Compound & Space group & Case & Functional & Remark & Result \\
\hline
VW2 & - & (001) film, about 13 Å thick ({110} on the underlying cubic axes), with Cr for the outermost W & DFT-LDA & - & work function 4.6 eV \\
ordered Ta₀.₅Nb₀.₅Co₂ & F4̄3m & neutral vacancy on the Co sublattice, cell size N_atoms = 24 & GGA-PBE & - & density of states within about 0.4 eV of the Fermi level 1.553 states/eV per atom \\
ordered WSe₀.₅Te₁.₅ & Pm & As at the Te position (site 1 of 6), 1/12 substitution & PBE+D3(BJ) & - & density of states within about 0.4 eV of the Fermi level 0.316 states/eV per atom \\
ZrSn2S3Se3 & Cm & - & MACE-MPA-0+D3(BJ) (machine-learned potential) & - & lowest optical phonon at the zone centre (negative if imaginary) 47.69 cm⁻¹ \\
Nb1 Ru6 Ti5 & I4/mmm & - & WC+SOC & - & density of states within about 0.4 eV of the Fermi level 0.530 states/eV per atom \\
Fe2 Se4 V1 & C2/m & sheet, 1 monolayer & rev-vdW-DF2 & - & net magnetic moment 0.9 μB/atom \\
Hg4ZnS5 & R3m & - & MACE-MPA-0 (machine-learned potential) & - & bulk modulus 51 GPa \\
Ba1 O9 Sr2 Ti3 & P3̄m1 & - & GGA-PBE & doubtful: it includes the strain energy of another functional's geometry & formation energy -3.1 eV/atom \\